DFT results

ZrNbMoIr (space group F-43m) was studied in PET-OMat-S (machine-learned potential), where its VRH shear modulus G equals 88.77 GPa, its modulus of elasticity (Hill average) equals 232.5 GPa, its elastic constant C11 equals 357.1 GPa, its elastic constant C12 equals 127.0 GPa, its elastic constant C44 equals 74.57 GPa and its Poisson's ratio (Hill) equals 0.310.
Within DFT-HSE06, a (100)-oriented surface of sodium chromate (Na2CrO4) (space group I-42m) (13.8 Å thick film) is found to have a computed lowest direct bandgap of 4.327 eV.
A (11-20)-oriented surface of ZrPtGe (space group P63mc) (4.3 Å thick film) was studied in DFT-HSE06, where its computed energy band gap equals 0.0 eV.
Hf4Zr2CoBi2 (space group Amm2) was studied in DFT-HSE06, where its volume per atom equals 21 Å³ per atom.